Calculated properties

| formula | symmetry | case | theory | magnetic moment per atom [μB per atom] |
|---|---|---|---|---|
| Ca2FeCoO6 | Fm-3m | on the lattice of Sr2FeCoO6 | DFT (LDA) | 0.53 |